1. TiVCu₄Al₂ (P4/mmm, #123): r2SCAN Fermi-level density of states 0.45 per eV per atom
2. CaB₂C (P4₂/mbc, #135): r2SCAN Fermi-level density of states 0.24 per eV per atom
3. MgInSn₆ (P4/mmm, #123): r2SCAN Fermi-level density of states 0.51 per eV per atom
4. Sn₃AsTe₂ (I4/mmm, #139): r2SCAN+rVV10 Fermi-level density of states 0.49 per eV per atom
5. TbMg (Pm-3m, #221): r2SCAN Fermi-level density of states 1.31 per eV per atom
6. Mg₃Ga₂Al₂ (Immm, #71): r2SCAN Fermi-level density of states 0.33 per eV per atom
7. YNiAl₄ (Cmcm, #63): r2SCAN Fermi-level density of states 0.32 per eV per atom
8. La3Ga2Al (P4/mmm): r2SCAN Fermi-level density of states 0.36 per eV per atom
9. La₂Fe₅C₄ (Fmmm, #69): r2SCAN Fermi-level density of states 0.56 per eV per atom
10. ScPd₄Au₃ (I4/mmm, #139): r2SCAN Fermi-level density of states 0.26 per eV per atom
11. La12Ni6Si (Im-3): r2SCAN Fermi-level density of states 1.03 per eV per atom
12. Y2Ga3Al3 (Pmmm): r2SCAN Fermi-level density of states 0.37 per eV per atom